Computed values

InGaZnO₄ (amorphous, 6.9 surface OH per nm²), C atom (bonded to H and 2 C; one of 3 alike) of intact adsorbed pyridine, coverage 0.86 × 10¹⁴ cm⁻² / HSE06 ΔSCF on r²SCAN+rVV10 geometries (remark: not checked against measurements; one small patch, and a learned potential made the glass; the surface is metastable, as it has a lower form; a bond of the surface opens) / core-level C 1s binding-energy shift (relative to C bonded to H and 2 C in gaseous pyridine, 1.39 and 1.39 Å from its heavy neighbours) -0.40 eV
OH- and H-passivated Si(100)-2×1 (one of each per dimer, OH lining one side of the row and H the other), C atom (in C9H24HfN3; bonded to 3 H and N; one of 3 alike) of the adsorbed product of the step O-H* + Hf(NEtMe)4 → O-Hf(NEtMe)3* + HNEtMe, coverage 0.85 × 10¹⁴ cm⁻² / r²SCAN ΔSCF on r²SCAN+rVV10 geometries (remark: not checked against measurements; the product may have lower forms) / binding-energy offset of the C 1s photoemission line from that of C bonded to one N and 3 H in Hf(NMeEt)4 gas -0.24 eV / initial-state contribution to the C 1s core-level shift relative to C bonded to 3 H and N in gas-phase Hf(NEtMe)4 0.57 eV / final-state contribution to the C 1s core-level shift relative to C bonded to 3 H and N in gas-phase Hf(NEtMe)4 -0.81 eV
α-Al₂O₃ (0001) (hydroxylated, bridging OH: 15.3 nm⁻²), C atom (in C13H17HfO; bonded to H, 2 C and Hf; C-C 1.41 to 1.42 Å, C-Hf 2.55 Å; one of 4 alike) of the adsorbed product of the step O-H* + Hf(MeCp)2Me(OMe) → O-Hf(MeCp)2(OMe)* + CH4, coverage 0.73 × 10¹⁴ cm⁻² / r²SCAN ΔSCF on r²SCAN+rVV10 geometries (remark: not checked against measurements; the product may have lower forms) / core-level C 1s binding-energy shift (relative to C bonded to H, 2 C and Hf in gaseous Hf(MeCp)2Me(OMe), 1.42, 1.42 and 2.50 Å from its heavy neighbours) -1.61 eV / initial-state part of the C 1s shift (relative to C bonded to H, 2 C and Hf in gaseous Hf(MeCp)2Me(OMe), 1.42, 1.42 and 2.50 Å from its heavy neighbours) -0.86 eV / final-state (screening) part of the C 1s shift (relative to C bonded to H, 2 C and Hf in gaseous Hf(MeCp)2Me(OMe), 1.42, 1.42 and 2.50 Å from its heavy neighbours) -0.75 eV
(0001) face of ruthenium with 25% of its hcp hollows filled by oxygen in a 2×2 superstructure, C atom (in C2H5; bonded to 2 H and C, and to 2 Ru of the surface) of the adsorbed product of the step ZnEt2 → ZnEt* + Et*, coverage 0.99 × 10¹⁴ cm⁻² / r²SCAN ΔSCF on r²SCAN+rVV10 geometries (remark: not checked against measurements; the product may have lower forms) / ΔE_B(C 1s) relative to C bonded to 3 H and C in ZnEt2(g), after adding the adsorbate-free surface's work function Φ -1.38 eV / initial-state part of the C 1s shift (relative to C bonded to 3 H and C in gaseous ZnEt2, after adding the adsorbate-free surface's work function) 2.19 eV / final-state (screening) part of the C 1s shift (relative to C bonded to 3 H and C in gaseous ZnEt2, after adding the adsorbate-free surface's work function) -3.57 eV
amorphous SiO2 with 4.1 OH per nm², C atom (in a molecule with no bond to the surface; bonded to 2 H, C and Si) of intact adsorbed (3-aminopropyl)triethoxysilane, coverage 0.69 per nm² / r²SCAN ΔSCF on r²SCAN+rVV10 geometries (remark: not checked against measurements; one small patch, and a learned potential made the glass; the surface is metastable, as it has a lower form) / core-level C 1s binding-energy shift (relative to C bonded to 2 H, C and Si in gaseous APTES) 0.60 eV / initial-state part of the C 1s shift (relative to C bonded to 2 H, C and Si in gaseous APTES) 1.16 eV / final-state (screening) part of the C 1s shift (relative to C bonded to 2 H, C and Si in gaseous APTES) -0.56 eV
adsorbate-free Ir (111) facet, C atom (bonded to H and 2 C, and to Ir of the surface; one of 4 alike) of intact adsorbed benzotriazole, coverage 0.98 × 10¹⁴ cm⁻² / PBEsol ΔSCF on r²SCAN+rVV10 geometries (remark: not checked against measurements) / core-level C 1s binding-energy shift (relative to C bonded to H and 2 C in gaseous benzotriazole, 1.38 and 1.41 Å from its heavy neighbours, after adding the adsorbate-free surface's work function) -0.42 eV
adsorbate-free Rh (111) facet, C atom (in CH3In; bonded to 3 H and In) of reacted InMe3 (split into CH3In (on Rh) and 2 × CH3 (on Rh)), coverage 1.01 × 10¹⁴ cm⁻² / r²SCAN ΔSCF on r²SCAN+rVV10 geometries (remark: not checked against measurements; other products may be lower; a charge-transfer final state, so the main line may lie higher) / ΔBE(C 1s) vs. C bonded to 3 H and In in InMe3(g) (adsorbate-free surface work function added) -0.50 eV / final-state (screening) part of the C 1s shift (relative to C bonded to 3 H and In in gaseous InMe3, after adding the adsorbate-free surface's work function) -2.05 eV
diamond (C), substitutional boron atom, charge -1, atom: C with 3 C at 1.53 Å and 1 B at 1.58 Å, 1.6 Å from the defect / r²SCAN ΔSCF (remark: such values missed their lab check) / C 1s core-electron binding energy shift (ΔCEBE) relative to the pristine lattice -2.21 eV / initial-state component of the carbon 1s XPS chemical shift, referenced to the defect-free host -2.29 eV / final-state term of the C 1s CLS (referenced to the defect-free bulk) 0.08 eV
Si-terminated bare CoSi₂(111) surface (outermost trilayer Si-Co-Si), C atom (bonded to 3 H and N; C-N 1.49 Å; one of 8 alike) of intact adsorbed Ta(NMe2)5, coverage 0.91 × 10¹⁴ cm⁻² / r²SCAN ΔSCF on r²SCAN+rVV10 geometries (remark: not checked against measurements; at best metastable, as a reacted form is lower) / C 1s core-level shift (CLS) referenced to C bonded to 3 H and N in a free Ta(NMe2)5 molecule, with the adsorbate-free substrate's work function added -0.08 eV / initial-state part of the C 1s shift (relative to C bonded to 3 H and N in gaseous Ta(NMe2)5, after adding the adsorbate-free surface's work function) 1.86 eV / final-state (screening) part of the C 1s shift (relative to C bonded to 3 H and N in gaseous Ta(NMe2)5, after adding the adsorbate-free surface's work function) -1.94 eV
hydroxylated (1̄11) surface of monoclinic ZrO₂ with 4.5 bridging OH groups per nm², C atom (in C7H11HfN; bonded to H, 2 C and Hf; one of 5 alike) of the adsorbed product of the step O-H* + O-Hf(C5H5)(NMe2)2* → (O)2Hf(C5H5)(NMe2)* + HNMe2 (earlier: HfCp(NMe2)3 binds at O-H and loses NMe2 as HNMe2), coverage 0.75 × 10¹⁴ cm⁻² / r²SCAN ΔSCF on r²SCAN+rVV10 geometries (remark: not checked against measurements; the product may have lower forms) / BE(C 1s) − BE(C 1s of C bonded to H, 2 C and Hf in gaseous HfCp(NMe2)3) -0.40 eV / initial-state part of the C 1s shift (relative to C bonded to H, 2 C and Hf in gaseous HfCp(NMe2)3) 0.45 eV / final-state (screening) part of the C 1s shift (relative to C bonded to H, 2 C and Hf in gaseous HfCp(NMe2)3) -0.85 eV
half-monolayer (2×1) phase of O in triply coordinated sites on Mo(110), C atom (bonded to O and 2 C) of intact adsorbed acetone, coverage 0.89 × 10¹⁴ cm⁻² / r²SCAN ΔSCF on r²SCAN+rVV10 geometries (remark: not checked against measurements) / core-level C 1s binding-energy shift (relative to C bonded to O and 2 C in gaseous acetone, after adding the adsorbate-free surface's work function) -3.02 eV / initial-state part of the C 1s shift (relative to C bonded to O and 2 C in gaseous acetone, after adding the adsorbate-free surface's work function) 2.45 eV / final-state (screening) part of the C 1s shift (relative to C bonded to O and 2 C in gaseous acetone, after adding the adsorbate-free surface's work function) -5.47 eV
clean (1̄11)-oriented monoclinic HfO₂ surface, C atom (in C9H24HfN3; bonded to 3 H and N; C-N 1.48 Å; one of 2 alike) of the adsorbed product of the step Hf(NEtMe)4 → Hf(NEtMe)3* + NEtMe*, coverage 0.76 × 10¹⁴ cm⁻² / HSE06 ΔSCF on r²SCAN+rVV10 geometries (remark: not checked against measurements; the product may have lower forms) / binding-energy offset of the C 1s photoemission line from that of C bonded to one N and 3 H in Hf(NMeEt)4 gas 0.01 eV
adsorbate-free W (110) facet, C atom (bonded to 2 H and 2 C) of intact adsorbed (2,4-dimethylpentadienyl)(ethylcyclopentadienyl)ruthenium, coverage 0.88 × 10¹⁴ cm⁻² / PBEsol ΔSCF on r²SCAN+rVV10 geometries (remark: not checked against measurements; partly dissociated, with a bond stretched by over 18%) / core-level C 1s binding-energy shift (relative to C bonded to 2 H and 2 C in gaseous Ru(EtCp)(dmpd), after adding the adsorbate-free surface's work function) -0.60 eV
nitrided SiO2 on the polar faces of 4H-SiC, C atom (bonded to 1 C at 1.67 Å and 3 Si at 1.89 to 1.92 Å; 0.0 Å from the defect's centre; at the interface at the Si face (0001) of 4H-SiC) at a C dangling bond (backed by three Si, a C adatom over a second-layer C) (charge +1; at the interface at the Si face (0001) of 4H-SiC) in a stack / PBEsol ΔSCF on HSE06 geometries (remark: atoms' shifts narrowly missed their lab check; one small model of the interface) / shift in the carbon 1s core-electron binding energy from its mean inside the pristine 4H-SiC 1.99 eV / C 1s initial-state shift with respect to the average binding energy in the interior of the 4H-SiC without the defect 2.29 eV / screening contribution to the C 1s binding-energy shift, referenced to the average peak position inside the 4H-SiC without the defect -0.30 eV
clean TiN(100) slab, C atom (bonded to 2 H and 2 C) of intact adsorbed EtCOOH, coverage 0.86 × 10¹⁴ cm⁻² / PBEsol ΔSCF on r²SCAN+rVV10 geometries (remark: not checked against measurements; at best metastable, as a reacted form is lower; the hole is probably overscreened in this small cell; a charge-transfer final state, so the main line may lie higher) / core-level C 1s binding-energy shift (relative to C bonded to 2 H and 2 C in gaseous EtCOOH, after adding the adsorbate-free surface's work function) -1.67 eV
adsorbate-free Co (0001) facet, C atom (in C4H4S; bonded to H, C and S, and to Co of the surface) of reacted thiophene (rearranged), coverage 1.19 × 10¹⁴ cm⁻² / r²SCAN ΔSCF on r²SCAN+rVV10 geometries (remark: not checked against measurements; other products may be lower) / core-level C 1s binding-energy shift (relative to C bonded to H, C and S in gaseous thiophene, after adding the adsorbate-free surface's work function) -1.57 eV / initial-state part of the C 1s shift (relative to C bonded to H, C and S in gaseous thiophene, after adding the adsorbate-free surface's work function) 1.63 eV / final-state (screening) part of the C 1s shift (relative to C bonded to H, C and S in gaseous thiophene, after adding the adsorbate-free surface's work function) -3.20 eV
clean (101) face of TiO₂ in the anatase structure, C atom (in C5HF6O2; bonded to H and 2 C) of reacted hexafluoroacetylacetone (enol) (split into C5HF6O2 (on Ti) and H (on O)), coverage 0.86 × 10¹⁴ cm⁻² / r²SCAN ΔSCF on r²SCAN+rVV10 geometries (remark: not checked against measurements; other products may be lower) / C 1s core-level shift (CLS) referenced to C bonded to H and 2 C atoms in gas-phase hexafluoroacetylacetone (Hhfac) -1.53 eV / initial-state part of the C 1s shift (relative to C bonded to H and 2 C in gaseous Hhfac) -0.10 eV / final-state (screening) part of the C 1s shift (relative to C bonded to H and 2 C in gaseous Hhfac) -1.43 eV
bare RuAl(110), C atom (in C8H10O2Ru; bonded to 2 H, C and Ru; one of 2 alike) of reacted tricarbonyl(2,3-dimethylbutadiene)ruthenium (split into C8H10O2Ru (on Al and Ru) and CO (on Ru)), coverage 1.00 per nm² / r²SCAN ΔSCF on r²SCAN+rVV10 geometries (remark: not checked against measurements; other products may be lower; a charge-transfer final state, so the main line may lie higher) / core-level C 1s binding-energy shift (relative to C bonded to 2 H, C and Ru in gaseous Ru(dmbd)(CO)3, after adding the adsorbate-free surface's work function) -1.74 eV / final-state (screening) part of the C 1s shift (relative to C bonded to 2 H, C and Ru in gaseous Ru(dmbd)(CO)3, after adding the adsorbate-free surface's work function) -2.08 eV